DFT results

Calculations on interstitial Na in organosilicate glass (SiCOH) with a CH3/Si ratio of 2/3 (charge state q = +1, arithmetic mean over cells) with r²SCAN (remark: the glass is a bond-switching model) yield a Bader charge of Na at the transition state of migration of 0.90 e, a transition-state total magnetic moment for migration of 0 Bohr magnetons, a d_min(Na–X), X = any atom, migration saddle point of 2.18 Å and a strain energy of the glass at the transition state of migration of 0.60 eV. With harmonic transition-state theory on r2SCAN+rVV10//rev-vdW-DF2, we obtain for the reaction Ta(NH2)Cl4* → TaCl4* + NH2* on N-terminated ε-TaN(10-11) (remark: the same calculation in rev-vdW-DF2 missed its lab check on barriers) a log10 of the reverse rate coefficient in s⁻¹ per surface site at 300 °C, for unit coverages of the reacting species of 0.1. Calculations on the reaction Si-H* + SiCl4 → Si-SiCl3* + HCl (ligand exchange on a hydrogen-ended surface) on H-passivated Si(111) with a single H on every outermost Si atom (calculated in a cell of 1.15 square nanometers) with HSE06-D3(BJ)//r2SCAN+rVV10 (remark: its k-points omit Γ, so the gap may be too wide) yield a calculated E_gap (thin slab, incl. surface states, before reaction) of 1.85 eV, a vacuum-aligned highest occupied eigenvalue of the initial slab of -5.27 eV, a vacuum-aligned lowest empty level of the slab before the surface reaction of -3.42 eV, a calculated gap between the highest occupied and lowest unoccupied levels of the thin slab at the transition state (surface states included) of 1.80 eV, a calculated gap between the highest occupied and lowest unoccupied levels of the reacted thin slab (surface states included, any gaseous product removed) of 1.85 eV and a post-reaction HOMO level of the slab relative to E_vac (any gaseous by-product removed) of -5.62 eV. With RPBE//r2SCAN+rVV10, we obtain for a reconstructed, F-bearing fluorinated monoclinic ZrO2(-111) surface with 4.5 HF adsorbed per nm² (simulation cell with a 1.33 nm² cross-section parallel to the surface) (remark: a rebuilt layer, which a real surface needn't reach) a vacuum level offset between the modified and unmodified surfaces (modified minus unmodified), referenced to the bulk-like region of the slab of -0.22 eV. With LAK on r2SCAN geometries, we obtain for the metal atom (of those within 4 Å) whose 1s level changes most at an O vacancy (charge +2) in amorphous indium zinc oxide with an atomic In:Zn ratio of 2:1 (remark: such values missed their lab check, which had only other elements; a learned potential made the glass; some sites include a lasting rearrangement of the glass) a mean magnitude of the ¹¹⁵In quadrupolar coupling constant C_Q over 5 sites where that atom is In of 222 MHz, a minimum magnitude of the ¹¹⁵In quadrupolar coupling constant C_Q over 5 In sites of 166 MHz, a ¹¹⁵In nuclear quadrupole coupling constant C_Q (absolute value, maximum over 5 indium sites) of 336 MHz and a site-to-site variation in the absolute ¹¹⁵In quadrupole coupling constant C_Q (1σ, 5 indium sites) of 66 MHz. With ωB97X-D3(BJ), we obtain for gaseous SbEt2⁺ (singlet, cation of: diethylantimony) a ZPE correction of 3.548 eV. Calculations on In on Mo's site at the 1/2⟨111⟩ edge dislocation in Mo (space group Im-3m) (Burgers vector 1/2⟨111⟩, line along ⟨112⟩, glide plane (110), one defect per 7.7 Å of line) with PBEsol (remark: the same calculation in r2SCAN missed its lab check in other metals) yield a binding energy to the dislocation (positive = attractive) of 1.09 eV. With transition-state theory on HSE06-D3(BJ)//r2SCAN+rVV10, we obtain for the reaction O-H* + RuO4 → O-RuO3(OH)* at a full inhibitor layer of pivalic acid (bound by tBuCOOH + OH* → C5H9O2* + H2O; 2.8 per nm²) on a-SiO2 with an OH site density of 4.1 sites/nm² (1.45 nm² supercell, gas pressure 10 Pa) (remark: not checked against measurements; its electronic state is in doubt; one patch of a glass that a learned potential made; the product can fall back, so it assumes a further step that takes 1 s; the slab has a lower form; with estimated vibrations) a log10 of the net turnover frequency in s⁻¹ at 150 °C, neglecting competing reactions of -22.6, a log10 of the net turnover frequency in s⁻¹ at 250 °C, neglecting competing reactions of -20.6 and a log10 of the net turnover frequency in s⁻¹ at 350 °C, neglecting competing reactions of -19.2. With transition-state theory on optB88-vdW//r2SCAN+rVV10, we obtain for methoxo(methyl)bis(methylcyclopentadienyl)hafnium adsorbed on a full inhibitor layer of (dimethylamino)trimethylsilane (bound by SiMe3(NMe2) → SiC5H14N* + ½ H2; 1.9 per nm²) on bare Ru(0001) slab (1.57 nm² supercell, gas pressure 10 Pa) (remark: not checked against measurements; with estimated vibrations) a log10(equilibrium coverage) of the molecularly adsorbed species at 250 °C, as a fraction of sites and with reactions neglected of -7.6. With r²SCAN, we obtain for Ti segregant at the O-terminated Ir(111)/SiO2(0001) coincidence interface (SiO2 as α-quartz) (substituting for Ir 0.8 Å from the interface plane, towards the SiO2, one solute atom per 0.83 nm², matched at 13:4 surface cells, rotated by 13.9°, SiO2 strained by -0.4% and -0.4%) (remark: not checked against measurements; an idealized interface, with no sites tried inside the SiO2; the partner has distorted; the solute relaxes over 1 Å off that site) an energy change on moving the solute from a substitutional site in bulk Ir to the segregation site of -1.82 eV. Calculations on one Y atom on a defect-free, freestanding hexagonal SiO2 bilayer with HSE06+rVV10 on r2SCAN+rVV10 geometries (remark: not checked against measurements; the path didn't fully converge; a trap on the path costs more to leave) yield a permeation barrier across the sheet, referenced to the landing site of 1.29 eV. Calculations on the gas-phase dissociative electron attachment e⁻ + TeHMe → TeH⁻ + CH3 with r2SCAN-D4//ωB97X-D3(BJ) (remark: not checked against measurements) yield a reaction threshold energy from thermochemistry at 0 K of 0.04 eV. With r²SCAN, we obtain for an O atom (bonded to 2 Ga and 1 Zn; 3.34 Å from the defect) at an O vacancy holding one H (charge -1; as H on metal; the missing O was bonded to 3 In and 1 Ga; nearest metals Ga at 2.3 Å, In at 2.3 Å, In at 2.4 Å, In at 2.5 Å and Zn at 3.1 Å) in non-crystalline In–Ga–Zn oxide with [In]:[Ga]:[Zn] = 1:2:1 (remark: such values missed their lab check; a learned potential made the glass; it may ionize in a larger cell; metals trap two of the electrons, and in HSE06 such forms are almost never as stable as charge +1; includes a lasting rearrangement of the glass) a ¹⁷O quadrupolar coupling constant C_Q of 5.34 MHz and a ηQ of 0.65. Calculations on a single gas-phase pair of neutral Cr and Kr atoms (CM-frame energies, classical scattering off the repulsive wall of the lowest electronic state found) with scalar-relativistic Hartree-Fock (remark: not checked against measurements) yield a diffusion cross section at 100 eV of 4.19 Å², a diffusion cross section at 300 eV of 2.49 Å², a diffusion cross section at 1000 eV of 1.28 Å² and a diffusion cross section at 3000 eV of 0.627 Å². With r²SCAN, we obtain for a tin dopant on a silicon site (Sn_{Si}) in disilicon dinitride oxide (space group Cmc2_1, #36) (charge 0, atom: O with 1 Si at 1.62 Å and 1 Sn at 1.92 Å, 1.9 Å from the defect) a ground-state q_Bader(O) of -1.45 e and a Δq_Bader(O) relative to the pristine bulk of 0.19 e. With transition-state theory on RPBE//r2SCAN+rVV10, we obtain for the etch step *TaOF2 + *F → TaOF3(g) (the Ta is an adatom, and takes F from the terrace) on Ta(110) at a terrace loading of 3.3 F/nm² (simulation cell with a 1.23 nm² cross-section parallel to the surface) (remark: not checked against measurements; its electronic state is in doubt; the products lie above the transition state) a lg(k/s⁻¹) for passage over the barrier at 25 °C of 1.2, a lg(k/s⁻¹) for passage over the barrier at 250 °C of 6.3 and a lg(k/s⁻¹) for passage over the barrier at 600 °C of 9.0.